Formula; Space group; Case; Theory; Remark; Result
kyanite (Al2SiO5); -; Ag replacing Al (site 4 of 4), 1 of 8 replaced; HSE06; -; "cell length a 5.665 Å; b 7.206 Å; lattice parameter c 7.956 Å; average distance from the impurity site to the 6 nearest atoms 2.096 Å; ΔV/V (per-atom volumes) 4.074 %"
tetragonal YRh2GaSi; #129; neutral native Ga interstitial, supercell of 30 atoms; rev-vdW-DF2; -; density of electronic states g(E) within roughly 0.4 eV on either side of the Fermi level 0.416 states/eV per atom
(100)-oriented tetragonal LaPtAuAl2 surface; #129; 8.7 Å thick layer; MS-B86bl; -; density of electronic states g(E) within roughly 0.2 eV on either side of the Fermi level 0.629 states/eV per atom
(11-20)-oriented trigonal BeCdZnTe3 surface; #156; 6.4 Å thick layer; PBEsol; -; electron affinity 3.93 eV
CaGa4O7; C2/c; Sn substituting for Ga (site 1 of 2), 1 in 8; r²SCAN; -; substitutional energy 2.80 eV
monoclinic Fe3Co4Pt3Ni2; #6; Al replacing Ni (13-fold site), 1 of 6 replaced; optPBE-vdW; doubtful: it includes the strain energy of another functional's geometry; substitutional energy -1.44 eV
In2S; P21/m; -; PBEsol; -; bulk elastic modulus 43 GPa
CrCoB; Fmmm; neutral Co-on-Cr antisite, 36-atom cell, from the pure elements; BEEF-vdW; doubtful: it includes the strain energy of another functional's geometry; formation energy 0.11 eV
orthorhombic InAl3N4; #65; neutral N monovacancy (next to 4 Al and 2 In), supercell of 32 atoms; HSE06; -; "calculated largest energy gap near the Fermi level 3.095 eV; calculated gap between the highest occupied and lowest unoccupied levels 0.000 eV"
cubic CrFe4Rh; #216; neutral Cr-on-Fe antisite defect, 24-atom supercell, referenced to the pure elements; r²SCAN; doubtful; formation energy -0.23 eV
trigonal Cs2Br2ClF3; #156; -; SevenNet-l3i5+D3(BJ) (machine-learned potential); doubtful: it relaxed to a cell whose proportions differ from the given one's by over 8%; ΔEf -1.72 eV/atom
rock-salt GaTe; -; -; r²SCAN; doubtful; density of electronic states g(E) within roughly 0.4 eV on either side of the Fermi level 0.459 states/eV per atom
tetragonal Fe4Al3; #139; -; OFR2; -; "density of electronic states g(E) within roughly 0.2 eV on either side of the Fermi level 0.447 states/eV per atom; spin polarization near the Fermi level 4.08 %; largest on-site spin moment 2.417 μB"
tetragonal TiAu2; #139; Pd replacing Au, 1 of 18 replaced; r²SCAN; -; substitutional energy -0.47 eV
NaMnBi; P4/nmm; As substituting for Bi, 1 in 8; MS-B86bl; -; "total magnetic moment per cell 0.002 μB; largest on-site spin moment 3.986 μB"
rhombohedral MnCo4Te6; #148; -; PBEsol; not the ground state; calculated band gap 0.00 eV
tetragonal Sn4GeTe5; #79; -; HSE12; -; calculated band gap 0.78 eV
cubic NaAu3TiTe4; #215; Se replacing Te, Se doping level: 12.5%; TPSSh; -; "calculated largest energy gap near the Fermi level 1.161 eV; calculated gap between the highest occupied and lowest unoccupied levels 1.161 eV"
orthorhombic ZnSiO3; #72; Se replacing Si, 1 of 8 replaced; DSH; -; "calculated largest energy gap near the Fermi level 7.177 eV; calculated gap between the highest occupied and lowest unoccupied levels 7.177 eV"
AgZnGaSe3; Cm; (010) surface, 6.0 Å film; HSE06; -; "mean distance to the closest neighbouring atom 2.416 Å; z_max − z_min of the slab's atomic positions 4.711 Å; minimum distance between any two atoms 2.321 Å"
cubic Fe2GaAl; #225; neutral Ga monovacancy, 32-atom supercell, referenced to the pure elements; PBEsol; -; formation energy 2.54 eV
Au8AgIn2; Immm; -; PBEsol; -; lowest optical phonon frequency at Γ (imaginary shown as negative) 45.62 cm-1
tetragonal Ba2CuZn7; #115; -; r²SCAN; -; density of electronic states g(E) within roughly 0.4 eV on either side of the Fermi level 0.548 states/eV per atom
tetragonal CaRhSb2; #129; -; HSE06; doubtful; density of electronic states g(E) within roughly 0.2 eV on either side of the Fermi level 0.469 states/eV per atom